Q: What does HSE06-D3//r2SCAN+rVV10 give for pyridine adsorbed on α-cristobalite SiO2(101) with 4.9 Si-CH3 per nm² (adsorbed as the whole molecule, 0.61 per square nanometre) (remark: not checked against measurements)?
A: The adsorption energy E$_{ads}$ (negative = exothermic) is -0.40 eV.